First-principles data

CH3C(O)2CHC(CH)O(ads) → CH3C(O)2CHC(C)O(ads) + H(ads) on the Ru(10-11) surface / r2SCAN+rVV10//rev-vdW-DF2 (remark: the same calculation in rev-vdW-DF2 missed its lab check) / activation energy from the adsorbed reactant 0.44 eV
reaction Mo(N(CH3)2)4* → Mo(CH3NCH2)(N(CH3)2)3* + H* on Mo(321) / RPBE//rev-vdW-DF2 (remark: the barrier may be far too high, as the path may not begin at the reactant's lowest pose) / activation energy from the adsorbed reactant 0.57 eV / apparent activation barrier, referenced to the gas-phase reactant -0.37 eV